{"formula": "tetragonal Cd2 In1 Sc3", "sg": "#123", "xc": "LDA", "density of states within about 0.2 eV of the Fermi level [states/eV per atom]": 1.042}
{"formula": "cubic xenon", "sg": "#229", "xc": "HSE06+D3", "density [g/cm³]": 3.006, "mean distance to the nearest neighbour [Å]": 4.550, "lattice constant a [Å]": 5.254, "mean distance from the Xe site to its 8 nearest neighbours [Å]": 4.550, "lab value": "Xe (fcc, Fm-3m): density = 3.78 g/cm³ (4 K)"}